Calculated properties

KCaBO3 (space group P63/mmc)
functional: r2SCAN + spin-orbit coupling
valence-band spin splitting Δv: 0.00 meV
spin-splitting parameter α of the valence band: 0.00 eV Å
conduction-band spin splitting: 0.00 meV
CB spin-splitting coefficient α: 0.00 eV Å

C2H20CdN6O12S2 (space group P-1)
functional: r2SCAN + spin-orbit coupling
valence-band spin splitting Δv: 0.00 meV
spin-splitting parameter α of the valence band: 0.00 eV Å
conduction-band spin splitting: 0.00 meV
CB spin-splitting coefficient α: 0.00 eV Å

LiMgScF6 (space group P42nm)
functional: r2SCAN + spin-orbit coupling
valence-band spin splitting Δv: 0.00 meV
conduction-band spin splitting: 0.00 meV

tugtupite (Na4BeAlSi4O12Cl)
functional: r2SCAN + spin-orbit coupling
valence-band spin splitting Δv: 0.00 meV
conduction-band spin splitting: 0.00 meV

CoGeSe (space group P21)
functional: r2SCAN + spin-orbit coupling
valence-band spin splitting Δv: 19 meV
conduction-band spin splitting: 22 meV
CB spin-splitting coefficient α: 0.18 eV Å

LaTaO4 (lanthanum orthotantalate) (space group I41/a)
functional: r2SCAN + spin-orbit coupling
valence-band spin splitting Δv: 0.00 meV
spin-splitting parameter α of the valence band: 0.00 eV Å
conduction-band spin splitting: 0.00 meV
CB spin-splitting coefficient α: 0.00 eV Å

Na2SrOsO6 (space group P21/c)
functional: r2SCAN + spin-orbit coupling
valence-band spin splitting Δv: 0.00 meV
spin-splitting parameter α of the valence band: 0.00 eV Å
conduction-band spin splitting: 0.00 meV
CB spin-splitting coefficient α: 0.00 eV Å

C13H12Br2N2Zn (space group P-1)
functional: r2SCAN + spin-orbit coupling
valence-band spin splitting Δv: 0.00 meV
spin-splitting parameter α of the valence band: 0.00 eV Å
conduction-band spin splitting: 0.00 meV
CB spin-splitting coefficient α: 0.00 eV Å